DFT results

BiS2 (bismuth disulfide) [No. 12] / r2SCAN+D3(BJ) / shortest Bi–neighbor distance in the first coordination shell 2.616 Å / distance from bismuth to the furthest atom in its first coordination sphere 3.411 Å
BiBr3 (bismuth bromide) [No. 14] / rev-vdW-DF2 / shortest Bi–neighbor distance in the first coordination shell 2.889 Å / distance from bismuth to the furthest atom in its first coordination sphere 2.897 Å
BiAs2InSe2Te4 [No. 6] / r2SCAN+rVV10 / shortest Bi–neighbor distance in the first coordination shell 2.908 Å / distance from bismuth to the furthest atom in its first coordination sphere 3.190 Å
SrBiO3 [No. 14] / HSE06 / shortest Bi–neighbor distance in the first coordination shell 2.108 Å / distance from bismuth to the furthest atom in its first coordination sphere 2.332 Å